otherwise clean Si(001)-2×1, band of the twist of SiH2 bonded to Ge and Si (one mode per cell) at the reacting site before the step SiH2* → SiH* + H* (bridging neighbouring atoms of two dimers in one row (Si and Ge)), 2.4 nm² cell by PBEsol -> vibrational frequency in the harmonic approximation 551 cm⁻¹
β-Si3N4(0001) surface terminated with 6.0 NH2 and 6.0 NH per nm², loss peak (mostly the antisymmetric N-H stretch of weakly hydrogen-bonded NH2 bonded to Si) in the infrared difference spectrum (after less before, reacting groups only, field normal to the surface, 20 cm-1 line width) of the step N-H* + MoF6 → N-MoF5* + HF, 1.5 nm² supercell by r2SCAN+rVV10 (remark: such values missed their lab check in r2SCAN+rVV10; the product may have lower forms) -> vibrational frequency in the harmonic approximation 3600 cm⁻¹
SiO2(101) (α-cristobalite, 4.9 single silanols/nm²), band of the bend of OH bonded to Si (one mode per cell) at the reacting site after the step O-H* + GaMe3 → O-GaMe2* + CH4, 1.6 nm² supercell by PBEsol (remark: such values missed their lab check in r2SCAN+rVV10; the product may have lower forms) -> vibrational frequency in the harmonic approximation 1027 cm⁻¹